First-principles data

## HfCuP (space group P-6m2, #187)
HSE06 hybrid DFT results
bulk modulus: 170 GPa

## strontium orthosilicate (space group I4/mmm, #139)
PBEsol+D3 results
bulk modulus: 152 GPa

## TaNbCuAl3 (space group R3m, #160)
PET-OMAD-S (machine-learned potential) results
bulk modulus: 147 GPa

## InGa5P6 (space group P31m, #157)
PET-OMAD-S (machine-learned potential) results
bulk modulus: 76 GPa

## CoGeN2 (space group P6_3/mmc, #194)
HSE06 hybrid DFT results
bulk modulus: 214 GPa

## Fe5W3 (space group R32, #155)
HSE06 hybrid DFT results
bulk modulus: 187 GPa

## SrCaLi2P2 (space group P-3m1, #164)
PET-MAD-S 1.6 (machine-learned potential) results
bulk modulus: 48 GPa

## Sc5InN6 (space group Pmmm, #47)
r2SCAN meta-GGA results
bulk modulus: 207 GPa

## ZrTiW (space group Imma)
EAM (force field) results
remark: doubtful: it relaxed to a cell whose proportions differ from the given one's by over 8%
bulk modulus: 155 GPa

## Hf2FeZn3 (space group R-3m)
DFT (PBEsol) results
bulk modulus: 132 GPa

## VCr2 (space group I4/mmm, #139)
PET-OMAD-S (machine-learned potential) results
bulk modulus: 224 GPa

## ZrMoN (space group P4/nmm, #129)
MACE-MPA-0 (machine-learned potential) results
bulk modulus: 265 GPa

## LaZnSi (space group I-4m2, #119)
DFT (PBEsol) results
bulk modulus: 83 GPa

## CsScSeTe (space group R3m, #160)
MACE-MPA-0 (machine-learned potential) results
bulk modulus: 33 GPa

## BaRh2Cu (space group R-3m)
PET-OMAD-S (machine-learned potential) results
bulk modulus: 73 GPa

## PbCdSn2Te4 (space group P2/m)
BEEF-vdW results
bulk modulus: 37 GPa

## W2Cu (space group P-3m1)
DFT (PBEsol) results
bulk modulus: 263 GPa

## InGaBi2 (space group P3m1, #156)
PET-MAD-S 1.6 (machine-learned potential) results
bulk modulus: 38 GPa

## HfMoSn2S8 (space group C2/m, #12)
DFT (PBEsol) results
bulk modulus: 36 GPa

## CrFe4Cu (space group F-43m, #216)
DFT (PBEsol) results
remark: doubtful
bulk modulus: 175 GPa

## NiPdZn2As2 (space group P-4m2, #115)
HSE12s results
bulk modulus: 116 GPa

## Ta2WCN2 (space group Cm)
DFT (PBEsol) results
bulk modulus: 372 GPa

## YNiMnZn (space group R3m, #160)
DFT (PBEsol) results
bulk modulus: 86 GPa

## Zn2Sb2O7 (space group C2/m, #12)
r2SCAN meta-GGA results
bulk modulus: 79 GPa